an N vacancy near the interface of Si3N4 on GaN(1-100), 4.4 Å into the GaN from interface 2, at a site bonded to 4 Ga
functional: r2SCAN meta-GGA
remark: one site in one model; shallow levels aren't counted
equilibrium charge state with E$_{F}$ = E$_{VBM}$ of GaN: 1 e
stable defect charge state at E$_{F}$ = E$_{C}$ of GaN: 0.00 e

C_Ga substitutional defect near the Al$_{2}$O$_{3}$/GaN(0001) interface, 5.9 Å into the GaN from interface 1, the Ga face, (0001), of GaN against Al2O3
functional: HSE06 hybrid DFT
remark: one site in one model; shallow levels aren't counted
equilibrium charge state with E$_{F}$ = E$_{VBM}$ of GaN: 2 e
stable defect charge state at E$_{F}$ = E$_{C}$ of GaN: 1 e

interstitial H near the interface of HfO2 on GaN(0001), 4.6 Å into the amorphous HfO2 from interface 2, the N face, (000-1), of GaN against HfO2, bonded to 1 O at charge +1, bonded to 3 Hf at charge -1
functional: HSE06 hybrid DFT
remark: one site in one model; shallow levels aren't counted
equilibrium charge state with E$_{F}$ = E$_{VBM}$ of GaN: 1 e
stable defect charge state at E$_{F}$ = E$_{C}$ of GaN: -1 e

Si on Ga's site with added H near the interface of pseudomorphic Al0.25Ga0.75N on GaN(0001), 3.6 Å into the GaN from interface 1, the Ga face, (0001), of GaN against Al0.25Ga0.75N
functional: HSE06 hybrid DFT
remark: one site in one model; shallow levels aren't counted; the passivant doesn't stay bonded at the defect
equilibrium charge state with E$_{F}$ = E$_{VBM}$ of GaN: 2 e
stable defect charge state at E$_{F}$ = E$_{C}$ of GaN: 0.00 e

C substituting for N near the SiO$_{2}$/GaN interfaces on both polar faces, 3.9 Å into the GaN from interface 1, the Ga face, (0001), of GaN against SiO2
functional: HISS
remark: one site in one model; shallow levels aren't counted
equilibrium charge state with E$_{F}$ = E$_{VBM}$ of GaN: 1 e
stable defect charge state at E$_{F}$ = E$_{C}$ of GaN: -1 e